DFT results

1. Ir$_{3}$Sn$_{2}$Pb [R32, No. 155]: r2SCAN+SOC ΔH$_{f}$ -0.07 eV/atom
2. LaGd$_{2}$Pb$_{9}$ [P-3m1, No. 164]: GGA-PBEsol ΔH$_{f}$ -0.43 eV/atom
3. AlPbP [P3m1, No. 156]: WC (remark: doubtful: it includes the strain energy of another functional's geometry) ΔH$_{f}$ -0.17 eV/atom
4. K$_{2}$NaH$_{2}$F [Cmcm, No. 63]: MS0 ΔH$_{f}$ -1.10 eV/atom
5. BaAg$_{2}$SiSe$_{4}$ [I222, No. 23]: LDA ΔH$_{f}$ -0.75 eV/atom
6. Ta$_{2}$Se$_{5}$ [Cmmm, No. 65]: r²SCAN ΔH$_{f}$ -0.48 eV/atom
7. La$_{2}$Co$_{2}$I [P-6m2, No. 187]: HSE06 (remark: doubtful: it includes the strain energy of another functional's geometry) ΔH$_{f}$ -0.38 eV/atom
8. Zr2TiAuN [P4/mmm]: MACE-MPA-0 (machine-learned potential) ΔH$_{f}$ -0.98 eV/atom
9. PbB2SiO6 [R-3]: GGA-PBEsol ΔH$_{f}$ -2.31 eV/atom
10. Zn2TeSe [Cm]: r²SCAN ΔH$_{f}$ -0.55 eV/atom
11. BaCaZnTe$_{3}$ [Cmcm, No. 63]: PET-OMAD-S (machine-learned potential) ΔH$_{f}$ -1.26 eV/atom
12. ordered Sn$_{0.4}$Ge$_{0.6}$ [Imma, No. 74]: HSE06 (remark: doubtful: it includes the strain energy of another functional's geometry) ΔH$_{f}$ 0.07 eV/atom
13. B$_{5}$N$_{3}$Sb$_{2}$ [Imm2, No. 44]: r²SCAN ΔH$_{f}$ -0.01 eV/atom
14. Mn2NiMoO6 [R3]: r2SCAN-L (remark: doubtful: it includes the strain energy of another functional's geometry) ΔH$_{f}$ -1.71 eV/atom
15. Ce2TeH4 [R-3m]: GGA-PBEsol ΔH$_{f}$ -0.76 eV/atom
16. CsRb$_{2}$Na$_{3}$As$_{2}$ [R-3m, No. 166]: revTPSS ΔH$_{f}$ -0.35 eV/atom
17. Bi$_{2}$Sb$_{2}$S$_{2}$TeSe$_{3}$ [Cm, No. 8]: LDA (remark: doubtful: it includes the strain energy of another functional's geometry) ΔH$_{f}$ -0.30 eV/atom
18. MgZnSe2 [P-4m2]: GGA-PBEsol ΔH$_{f}$ -0.92 eV/atom
19. ordered Mg$_{0.5}$Hg$_{0.5}$S [I4$_{1}$/amd, No. 141]: r²SCAN ΔH$_{f}$ -0.83 eV/atom
20. ScPtCoIn [F-43m, No. 216]: GGA-PBEsol ΔH$_{f}$ -0.60 eV/atom
21. Ta2NbC2N [Cm]: optB88-vdW (remark: doubtful: it includes the strain energy of another functional's geometry) ΔH$_{f}$ -0.66 eV/atom
22. CaZrP$_{2}$O$_{8}$ [C2/m, No. 12]: rMS-RPBEl ΔH$_{f}$ -2.71 eV/atom
23. Y2HfTiN2O4 [C2]: GGA-PBEsol ΔH$_{f}$ -2.82 eV/atom
24. Ni$_{5}$PdCu$_{2}$ [I4/mmm, No. 139]: HSE06 (remark: doubtful) ΔH$_{f}$ -0.07 eV/atom